## ordered Mg$_{0.75}$Cd$_{0.25}$Te (space group P$\bar{4}$3m, no. 215), interstitial Pt (Pt$_{\mathrm{i}}$), an ordered alloy
HSE06 results
nearest-neighbor Pt-Te distance (charge state +2): 2.47 Å
nearest-neighbor Pt-Te distance (charge state +1): 2.52 Å